Calculated properties

the reaction AlCl3I* → AlCl3* + I* on Al/Sc-terminated Al3Sc(111) by harmonic transition-state theory on optB88-vdW//rev-vdW-DF2 (remark: the same calculation in rev-vdW-DF2 missed its lab check on barriers) => log10 k_fwd (s⁻¹) at 200 °C 10.1, log10 k_fwd (s⁻¹) at 300 °C 10.5, log10 k_fwd (s⁻¹) at 400 °C 10.8, log₁₀(k_−1/s⁻¹), reverse step, per site with θ = 1 for each reacting adsorbate, T = 300 °C 4.7
Si2H6* dissociation into SiH3SiH2* + H* on the Rh(111) surface at an acac coverage of 1.9 nm⁻², 1.57 nm² cell, acac: acetylacetonate by harmonic transition-state theory on RPBE//rev-vdW-DF2 (remark: an adsorbed state may be short-lived; only a state on top of the layer, and a chemisorbed one may have been missed; it may split as it lands; the saddle is mainly another motion than the bond's breaking; the reactant is unbound in this method, so this means little) => log10 k_fwd (s⁻¹) at 200 °C 0.7, log10 k_fwd (s⁻¹) at 300 °C 2.5, log10 k_fwd (s⁻¹) at 400 °C 3.8
CH3CH(CH2)CH3* → CH3CH(CH)CH3* + H* on Al/Co-terminated CoAl(110) by harmonic transition-state theory on r²SCAN+rVV10//rev-vdW-DF2 (remark: the same calculation in rev-vdW-DF2 missed its lab check on barriers; the slab's lower magnetic state isn't used) => log10 k_fwd (s⁻¹) at 200 °C 10.5, log10 k_fwd (s⁻¹) at 300 °C 11.0, log10 k_fwd (s⁻¹) at 400 °C 11.3, log₁₀(k_−1/s⁻¹), reverse step, per site with θ = 1 for each reacting adsorbate, T = 300 °C 4.5
reaction Ir(MeCp)* + H* → Ir* + MeCpH* on Ir(211), MeCpH: 1-methylcyclopentadiene by harmonic transition-state theory on RPBE//rev-vdW-DF2 (remark: the saddle is only one stage's, and another may be higher; the barrier may be too low, as DFT didn't follow the whole path; DFT didn't follow the whole path) => log10 of the forward rate constant in site⁻¹ s⁻¹ at 200 °C and unit coverages -7.7, log10 of the forward rate constant in site⁻¹ s⁻¹ at 300 °C and unit coverages -4.4, log10 of the forward rate constant in site⁻¹ s⁻¹ at 400 °C and unit coverages -2.0, log₁₀(k_−1/s⁻¹), reverse step, per site with θ = 1 for each reacting adsorbate, T = 300 °C 1.2
the reaction Ru(dmpd)2* + H* → Ru(dmpd)* + Hdmpd* on Ru(10-11), Hdmpd: 2,4-dimethyl-1,3-pentadiene, dmpd: 2,4-dimethylpentadienyl by harmonic transition-state theory on optB88-vdW//rev-vdW-DF2 (remark: the same calculation in rev-vdW-DF2 missed its lab check on barriers; the path may rise further; only an estimate, as no saddle converged) => log10 of the forward rate constant in site⁻¹ s⁻¹ at 200 °C and unit coverages -0.9, log10 of the forward rate constant in site⁻¹ s⁻¹ at 300 °C and unit coverages 1.5, log10 of the forward rate constant in site⁻¹ s⁻¹ at 400 °C and unit coverages 3.1, log₁₀(k_−1/s⁻¹), reverse step, per site with θ = 1 for each reacting adsorbate, T = 300 °C -30.8
the reaction RhF5* → RhF4* + F* on Si-terminated MnP-type RhSi(011) (axes b < a < c) by harmonic transition-state theory on optB88-vdW//rev-vdW-DF2 (remark: the same calculation in rev-vdW-DF2 missed its lab check on barriers; the saddle is mainly another motion than the bond's breaking; further bonds break past the saddle) => log10 k_fwd (s⁻¹) at 200 °C 11.8, log10 k_fwd (s⁻¹) at 300 °C 11.9, log10 k_fwd (s⁻¹) at 400 °C 12.0, log₁₀(k_−1/s⁻¹), reverse step, per site with θ = 1 for each reacting adsorbate, T = 300 °C -8.1
CH3N(C)CH2* + O* → CH3N(C)CH* + OH* on W(110) by harmonic transition-state theory on rev-vdW-DF2 (remark: this method missed its lab check on barriers) => log10 of the forward rate constant in site⁻¹ s⁻¹ at 200 °C and unit coverages -1.5, log10 of the forward rate constant in site⁻¹ s⁻¹ at 300 °C and unit coverages 1.0, log10 of the forward rate constant in site⁻¹ s⁻¹ at 400 °C and unit coverages 2.8, log₁₀(k_−1/s⁻¹), reverse step, per site with θ = 1 for each reacting adsorbate, T = 300 °C 7.9
Al(CH3CH(CH2)CH3)F_ads → Al(CH3CH(CH2)CH3)_ads + F_ads on Al3Ti(110) (Al termination) by harmonic transition-state theory on optB88-vdW//rev-vdW-DF2 (remark: the same calculation in rev-vdW-DF2 missed its lab check on barriers) => log10 k_fwd (s⁻¹) at 200 °C 7.4, log10 k_fwd (s⁻¹) at 300 °C 8.4, log10 k_fwd (s⁻¹) at 400 °C 9.1, log₁₀(k_−1/s⁻¹), reverse step, per site with θ = 1 for each reacting adsorbate, T = 300 °C 12.1
CH3OH(a) → CH2OH(a) + H(a) on the Mo(110) facet by harmonic transition-state theory on optB88-vdW//rev-vdW-DF2 (remark: the same calculation in rev-vdW-DF2 missed its lab check on barriers) => log10 k_fwd (s⁻¹) at 200 °C 5.3, log10 k_fwd (s⁻¹) at 300 °C 6.4, log10 k_fwd (s⁻¹) at 400 °C 7.3, log₁₀(k_−1/s⁻¹), reverse step, per site with θ = 1 for each reacting adsorbate, T = 300 °C 2.0, log10 of the reaction probability per gas-surface collision at 300 °C -2.4
reaction Hdmap* → dmap* + H* on Ni/Si-terminated NiSi(010) (axes b < a < c), Hdmap: 1-dimethylamino-2-propanol, dmap: 1-dimethylamino-2-propoxide by harmonic transition-state theory on optB88-vdW//rev-vdW-DF2 (remark: the same calculation in rev-vdW-DF2 missed its lab check on barriers) => log10 k_fwd (s⁻¹) at 200 °C 13.0, log10 k_fwd (s⁻¹) at 300 °C 13.1, log10 k_fwd (s⁻¹) at 400 °C 13.1, log₁₀(k_−1/s⁻¹), reverse step, per site with θ = 1 for each reacting adsorbate, T = 300 °C 1.2, log10 of the reaction probability per gas-surface collision at 300 °C 0.0
surface reaction RuH2(PF3)_ads → RuH2_ads + PF3_ads on RuAl(100), Al termination by harmonic transition-state theory on r²SCAN+rVV10//rev-vdW-DF2 (remark: the same calculation in rev-vdW-DF2 missed its lab check on barriers) => log10 k_fwd (s⁻¹) at 200 °C -6.6, log10 k_fwd (s⁻¹) at 300 °C -3.0, log10 k_fwd (s⁻¹) at 400 °C -0.5
dissociation of adsorbed Al(CH3)ClI into Al(CH3)Cl* and I* on Al-terminated Al3Ta(110) by harmonic transition-state theory on rev-vdW-DF2 (remark: this method missed its lab check on barriers) => log10 k_fwd (s⁻¹) at 200 °C 8.9, log10 k_fwd (s⁻¹) at 300 °C 9.5, log10 k_fwd (s⁻¹) at 400 °C 10.0, log₁₀(k_−1/s⁻¹), reverse step, per site with θ = 1 for each reacting adsorbate, T = 300 °C 11.5, log10 of the reaction probability per gas-surface collision at 300 °C 0.0
CH2NC* + O* → CHNC* + OH* on Ni(111) by harmonic transition-state theory on optB88-vdW//rev-vdW-DF2 (remark: the same calculation in rev-vdW-DF2 missed its lab check on barriers) => log10 of the forward rate constant in site⁻¹ s⁻¹ at 200 °C and unit coverages -3.6, log10 of the forward rate constant in site⁻¹ s⁻¹ at 300 °C and unit coverages -0.8, log10 of the forward rate constant in site⁻¹ s⁻¹ at 400 °C and unit coverages 1.1, log₁₀(k_−1/s⁻¹), reverse step, per site with θ = 1 for each reacting adsorbate, T = 300 °C 3.7
Co(CH2CHCH2)* → Co(CH2CHCH)* + H* on Co/Si-terminated CoSi(100) by harmonic transition-state theory on RPBE//rev-vdW-DF2 => log10 k_fwd (s⁻¹) at 200 °C 5.9, log10 k_fwd (s⁻¹) at 300 °C 7.1, log10 k_fwd (s⁻¹) at 400 °C 7.9, log₁₀(k_−1/s⁻¹), reverse step, per site with θ = 1 for each reacting adsorbate, T = 300 °C 11.6
the reaction CHOH* → CH* + OH* on Si-terminated TaSi2(10-12) by harmonic transition-state theory on RPBE//rev-vdW-DF2 (remark: the surface itself rearranges) => log10 k_fwd (s⁻¹) at 200 °C 10.1, log10 k_fwd (s⁻¹) at 300 °C 10.7, log10 k_fwd (s⁻¹) at 400 °C 11.1
surface reaction Co(CO)3_ads → Co(CO)2_ads + CO_ads at the Co/Si-terminated (110) surface of CoSi2 by harmonic transition-state theory on r²SCAN+rVV10//rev-vdW-DF2 (remark: the same calculation in rev-vdW-DF2 missed its lab check on barriers) => log10 k_fwd (s⁻¹) at 200 °C 8.4, log10 k_fwd (s⁻¹) at 300 °C 9.2, log10 k_fwd (s⁻¹) at 400 °C 9.8, log₁₀(k_−1/s⁻¹), reverse step, per site with θ = 1 for each reacting adsorbate, T = 300 °C 6.1